## C3H20N4O10 in Fmm2, under an applied pressure of 3 GPa
r²SCAN+D3(BJ) results
remark: doubtful
hole mass (harmonic mean over directions): 5.098 m_e

## W2Ga3 in P-1, at the lattice parameters of V2Ga3
r2SCAN meta-GGA results
mean distance to the nearest neighbour: 2.586 Å
mean distance from the W site to its 9 nearest neighbours: 2.689 Å

## IrGe4 in P3121, +2% uniaxial strain along [11-20]
HSE06 hybrid DFT results
volume: 17.5 Å³ per atom

## Cd6S2SeTe3 in Cm, +2% biaxial strain in the (001) plane, other dimensions held
r2SCAN meta-GGA results
computed smallest direct gap: 0.770 eV

## Hg3Zn3SeTe5 in P3m1
Stillinger-Weber (force field) results
lowest optical phonon at the zone centre (negative if imaginary): 22.16 cm⁻¹

## V7Ni in I4/mmm
BEEF-vdW results
computed band gap: 0.00 eV

## Sr3Bi2Se6 in R-3m
BEEF-vdW results
mean electron effective mass: 0.27 electron masses

## CdHgZn4Se6 in P3m1
Stillinger-Weber (force field) results
shear modulus (Hill average): 27.06 GPa
Young's modulus (Hill average): 70.81 GPa
elastic constant C11: 109.1 GPa
elastic constant C12: 46.65 GPa
elastic constant C13: 38.04 GPa
elastic constant C33: 93.85 GPa

## Fe5Pd in P-3m1
r²SCAN+SOC results
net magnetic moment: 2.38 μB per atom

## CuCo5 in Cmmm
MVS results
net magnetic moment: 1.55 μB per atom

## ZnBi2O4 in C2/m
HSE06 hybrid DFT results
remark: doubtful
mean electron effective mass: 0.60 electron masses

## Ti3Se4 in C2/m
r2SCAN meta-GGA results
density of states within about 0.2 eV of the Fermi level: 0.595 states/eV per atom
spin polarisation near the Fermi level: -13.51 %

## ordered Si0.5Ge0.5O2 in P21
WC results
computed smallest direct gap: 3.946 eV

## ordered In0.8Al0.2P0.8Sb0.2 in Imm2, under an applied pressure of 1 GPa
r2SCAN meta-GGA results
mean electron effective mass: 0.10 electron masses

## NbAl5 in R32
LAK results
remark: doubtful: it includes the strain energy of another functional's geometry
formation energy: -0.27 eV per atom

## MgZrPdCd in F-43m
r2SCAN meta-GGA results
bulk modulus: 106 GPa

## ordered Hg0.5Cd0.5Se0.5Te0.5 in P3m1
SevenNet-0 (machine-learned potential) results
elastic constant C44: 8.51 GPa
Poisson's ratio (Hill average): 0.391
longitudinal speed of sound in a polycrystal: 2.739 km/s
transverse speed of sound in a polycrystal: 1.161 km/s
elastic Debye temperature: 121.1 K

## PbSnZnSe3 in I4mm
DFT (PBEsol) results
remark: doubtful: the average over energy may be far from the value at the Fermi level itself, and can even change the other way
density of states within about 0.2 eV of the Fermi level: 0.140 states/eV per atom

## Ca2ScNbO6 in P4/mmm
r2SCAN meta-GGA results
volume: 12.9 Å³ per atom

## ZrCoGa2 in Cmcm
r2SCAN meta-GGA results
density of states within about 0.2 eV of the Fermi level: 0.466 states/eV per atom
shear modulus (Hill average): 77.21 GPa
Young's modulus (Hill average): 197.6 GPa
Poisson's ratio (Hill average): 0.280
longitudinal speed of sound in a polycrystal: 5.645 km/s
transverse speed of sound in a polycrystal: 3.123 km/s

## BaPb2Hf3O9 in Cmmm
r2SCAN meta-GGA results
mean electron effective mass: 0.58 electron masses

## Pb3CdSe4 in P4/mmm
MS-B86bl results
density of states within about 0.2 eV of the Fermi level: 0.015 states/eV per atom

## Ag2CuSn in Fm-3m, at 4 GPa
r2SCAN meta-GGA results
volume: 16.8 Å³ per atom

## FeZn2Al6 in P-62m, -1% biaxial strain parallel to (0001)
PBEsol+DMFT results
largest lasting moment of a d shell in the paramagnet: 0.175 μB
largest instantaneous moment of a d shell: 1.605 μB
mass enhancement of the quasiparticles: 1.094

## ordered Sc4Pt2CuZn0.5Cd0.5 in P2/m, -0.8% biaxial strain parallel to (001)
DFT (PBEsol) results
volume: 17.4 Å³ per atom

## Ag4InSnSb2 in P-4m2
r2SCAN meta-GGA results
computed band gap: 0.00 eV

## σ-Ta2Al, under uniaxial strain of -0.5% in the [100] direction
DFT (PBEsol) results
volume: 16.7 Å³ per atom

## Zn4TaNbO9 in P3c1
r2SCAN meta-GGA results
lattice constant a: 5.183 Å
lattice constant c: 14.16 Å
density: 6.851 g/cm³
mean distance to the nearest neighbour: 1.948 Å

## Ca2NiCd3Ga4 in P-4m2, at the lattice parameters of Ca2NiAu3Ga4
r²SCAN+rVV10 results
computed band gap: 0.00 eV

## praseodymium oxysulfide in P-3m1, +0.5% biaxial strain parallel to (11-20)
DFT (PBEsol) results
strain normal to the (11-20) plane: -0.323 %

## In5Ga3Se7S in P3m1, +1.6% biaxial strain in the (0001) plane
HSE06+D3 results
computed smallest direct gap: 1.030 eV
energy relative to the unstrained cell: 3.765 meV/atom
mean in-plane stress, positive in tension: 1.398 GPa

## Cs2AgBr7 in I4/mmm
DD-RSH-CAM results
computed smallest direct gap: 1.599 eV